Simulation summary

titanium(IV) oxide (TiO2) (P6_222, no. 180), (11-20) facet, thickness t = 12.4 Å
functional: r²SCAN
electron affinity: 4.0 eV
experiment: TiO2 (phase not stated): electron affinity 4 eV

Zn2PI (R3m), sheet, 4 layers
functional: PBE+D3(BJ)
remark: doubtful
electron affinity: 3.0 eV

indium monoiodide (InI) (Cmcm, no. 63), (010) facet, thickness t = 12.4 Å
functional: HSE06@PBE
electron affinity: 2.9 eV

K2PtC2 (P-3m1, no. 164), (11-20) facet, thickness t = 10.2 Å
functional: r²SCAN
electron affinity: 1.5 eV